Calculated properties

PBE+D3(BJ) gives a sheet of BiSb3Se4Te2 [Pm, No. 6] (2-layer) a mean distance to the nearest neighbour of 2.848 Å, a height between the outermost atoms of 16.84 Å and a mean spacing of the layers of 9.628 Å.
DFT (PBEsol) predicts that the (110) surface of NiCuZn2 [Pmmm, No. 47] (film thickness 8.4 Å) has a mean distance to the nearest neighbour of 2.490 Å, a distance between the film's outermost nuclei of 6.553 Å and a shortest distance between two atoms of 2.438 Å.
DFT (PBE) gives the (11-20) surface of InGaAs2 [P3m1, No. 156] (film thickness 4.2 Å) a mean distance to the nearest neighbour of 2.484 Å, a distance between the film's outermost nuclei of 2.802 Å and a shortest distance between two atoms of 2.435 Å.
DFT (PBE) predicts that the (11-20) surface of Ge3C [P-6m2] (9.1 Å film) has a mean distance to the nearest neighbour of 2.118 Å, a distance between the film's outermost nuclei of 8.863 Å and a shortest distance between two atoms of 1.355 Å.
DFT (PBEsol) predicts that a (001) film of MgAg2 (thickness ≈ 10 Å, indexed as {0001} in the underlying hexagonal cell, Hg substituted for the outermost Ag) (remark: doubtful: the cells may differ in a second way, such as a distortion that only some of them made, so their differences needn't come from the stated change) has a mean distance to the nearest neighbour of 2.848 Å, a height between the outermost atoms of 7.839 Å and a distance from a replaced site to the nearest atom of the rest of the film of 2.881 Å.
DFT (PBEsol) gives the (10-10) surface of ScInGa2O6 [P-3m1, No. 164] (film thickness 5.7 Å) a mean distance to the nearest neighbour of 1.942 Å, a distance between the film's outermost nuclei of 4.951 Å and a shortest distance between two atoms of 1.801 Å.
DFT (PBEsol) predicts that the (110) surface of MnFeNi2 [Pmmm] (8.1 Å film) (remark: not the ground state) has a mean distance to the nearest neighbour of 2.414 Å, a distance between the film's outermost nuclei of 6.561 Å and a shortest distance between two atoms of 2.389 Å.
DFT (PBE) gives the (001) surface of Nb5Sb4 [I4/m, No. 87] (film thickness 3.6 Å) a mean distance to the nearest neighbour of 2.688 Å, a distance between the film's outermost nuclei of 2.830 Å and a shortest distance between two atoms of 2.638 Å.
DFT (PBEsol) predicts that the (11-20) surface of InAl4P5 [R3m, No. 160] (film thickness 3.9 Å) has a mean distance to the nearest neighbour of 2.317 Å, a distance between the film's outermost nuclei of 2.716 Å and a shortest distance between two atoms of 2.292 Å.
DFT (PBE) gives a (010) film of TiPtSi2 (ca. 13 Å thick, in the ordered crystal's own setting, outermost Pt sites occupied by Ir) a mean distance to the nearest neighbour of 2.483 Å, a height between the outermost atoms of 11.67 Å and a distance from a replaced site to the nearest atom of the rest of the film of 2.368 Å.
DFT (PBE) predicts that the (11-20) surface of InGaAlAs3 [P3m1, No. 156] (film thickness 8.3 Å) has a mean distance to the nearest neighbour of 2.499 Å, a distance between the film's outermost nuclei of 7.167 Å and a shortest distance between two atoms of 2.458 Å.
DFT (PBE) gives the (110) surface of ScAg2 [I4/mmm, No. 139] (film thickness 5.0 Å) a mean distance to the nearest neighbour of 2.846 Å, a distance between the film's outermost nuclei of 2.477 Å and a shortest distance between two atoms of 2.846 Å.
DFT (PBEsol) predicts that the (100) surface of HfTiO4 [I-4m2, No. 119] (film thickness 7.8 Å) has a mean distance to the nearest neighbour of 1.894 Å, a distance between the film's outermost nuclei of 6.551 Å and a shortest distance between two atoms of 1.754 Å.
DFT (PBE) gives the (010) surface of Sb2STe2 [C2/m, No. 12] (film thickness 4.1 Å) a mean distance to the nearest neighbour of 2.610 Å and a shortest distance between two atoms of 2.437 Å.
DFT (PBE) predicts that the (110) surface of rock salt SrTe (film thickness 4.8 Å) has a mean distance to the nearest neighbour of 3.176 Å, a distance between the film's outermost nuclei of 2.610 Å and a shortest distance between two atoms of 3.176 Å.
DFT (PBE) gives the (11-20) surface of AgAl [P-6m2, No. 187] (film thickness 8.9 Å) a mean distance to the nearest neighbour of 2.710 Å, a distance between the film's outermost nuclei of 7.180 Å and a shortest distance between two atoms of 2.670 Å.